Task: estimate the rev-vdW-DF2 result for the reaction cyclo[CCHCH2CHCHCHCHCH]* → CHCHCHCHCHCH2CHC* on Al-terminated θ-CuAl2(001) (remark: not checked against measurements).
Answer: ΔEr (each adsorbed species calculated separately) -0.43 eV

Q: What does r2SCAN+rVV10 with PBEsol's Born charges and ε∞ give for a (110)-stacked superlattice of perovskite-structured SrTiO3 and SrZrO3 (1 and 1 cation planes in turn, stress-free, space group P21, pseudocubic axes a ≤ b, single domain at 0 K and fixed strain) (remark: this method missed its lab check; the cell is polar, so this may be a frozen ferroelectric's response; omits the quantum motion that keeps real SrTiO3 non-polar)?
A: The out-of-plane dielectric constant between fields of ±1 MV/cm is 58.2, the field-induced out-of-plane polarization at 1 MV/cm is 5.06 μC/cm² and the capacitive energy density with an electric field of 1 MV/cm across the layers is 2.53 J/cm³.

Q: What does transition-state theory on PBEsol with r2SCAN+rVV10's prefactor give for the Ru adatom on pseudomorphic 2 ML W/Ta(110) (remark: not checked against measurements; the added element's arrangement is assumed)?
A: The single-path hopping rate in the most favorable direction at 25 °C is 0.010 s⁻¹, the single-path hopping rate in the most favorable direction at 100 °C is 7.1 s⁻¹, the single-path hopping rate in the most favorable direction at 250 °C is 13000 s⁻¹ and the single-path hopping rate in the most favorable direction at 400 °C is 790000 s⁻¹.

Task: estimate the r2SCAN+rVV10 result for an antipolar o-ZrO2 (100) film (Pbca, freestanding, 6 cation layers thick) (indexed with a = 10.1 Å, b = 5.3 Å, c = 5.1 Å, O adatoms in a peroxo configuration, 1 per 27 Å² cell on each face) (remark: not checked against measurements).
Answer: deviation of the cation interplanar spacing d_1,2 from its bulk value (planes indexed from the surface, averaged over the two film surfaces) 10.3 %, deviation of the cation interplanar spacing d_2,3 from its bulk value (planes indexed from the surface, averaged over the two film surfaces) -0.2 % and deviation of the cation interplanar spacing d_3,4 from its bulk value (planes indexed from the surface, averaged over the two film surfaces) 0.6 %